Compound; Space group; Case; Functional; Result
AuZn₂Ga; #123; -; WC; near-Fermi-level density of states (DOS, window half-width ≈ 0.2 eV) 0.280 states/eV per atom
Ca₂ZnCd₃Ga₂Al₂; #5; -; WC; near-Fermi-level density of states (DOS, window half-width ≈ 0.2 eV) 0.322 states/eV per atom
SrPtGe3; I4mm; +3.6% uniaxial strain along [001]; BEEF-vdW; "near-Fermi-level density of states (DOS, window half-width ≈ 0.2 eV) 0.357 states/eV per atom; E_strained − E_unstrained 5.723 meV per atom; applied uniaxial stress (σ > 0 for tension) 2.290 GPa"
Ta3Pd2; I4/mmm; on the lattice of V3Pd2; r2SCAN; "near-Fermi-level density of states (DOS, window half-width ≈ 0.2 eV) 0.565 states/eV per atom; polarization-averaged intraband plasma energy 6.046 eV; Drude plasma frequency for light polarized in the basal plane 6.805 eV; intraband plasma energy for polarisation parallel to the c axis 4.131 eV; orientation-averaged ρλ product 8.783 10⁻¹⁶ Ω m²; resistivity–mean free path product in the basal plane 6.817 10⁻¹⁶ Ω m²"
Co₂PdSi₂; #127; -; GAM; near-Fermi-level density of states (DOS, window half-width ≈ 0.2 eV) 0.607 states/eV per atom
CaAu₂Sn₂; #139; -; HSE06; near-Fermi-level density of states (DOS, window half-width ≈ 0.2 eV) 0.287 states/eV per atom
BaWO₃; #221; -; PBEsol; near-Fermi-level density of states (DOS, window half-width ≈ 0.2 eV) 0.325 states/eV per atom
orthorhombic OsB₂; -; under biaxial strain of -2% in the (001) plane; r2SCAN; "near-Fermi-level density of states (DOS, window half-width ≈ 0.2 eV) 0.178 states/eV per atom; polarization-averaged intraband plasma energy 4.887 eV; orientation-averaged ρλ product 14.31 10⁻¹⁶ Ω m²; E_strained − E_unstrained 16.71 meV per atom; mean in-plane stress σ∥ (positive = tensile) -15.33 GPa"